compound & functional & ΔE$_c$ (second layer relative to the first layer) [eV] & ΔE$_v$ (first layer relative to the second layer) [eV] & calculated band gap of the first layer [eV] & calculated band gap of the second layer [eV] \\
\hline
In$_x$Ga$_{1-x}$As (x = 0.625)/Al$_x$Ga$_{1-x}$As (x = 0.5625) heterostructure, pseudomorphic on In$_{0.375}$Al$_{0.625}$As(001) & HSE06 + SOC & 0.831 & 0.275 & 0.557 & 1.66 \\
In$_x$Al$_{1-x}$As (x = 0.1875)/In$_{0.3125}$Ga$_{0.6875}$As$_{0.8125}$P$_{0.1875}$ heterostructure, pseudomorphic on GaAs(001) & HSE06 + SOC & -0.356 & -0.400 & 1.85 & 1.09 \\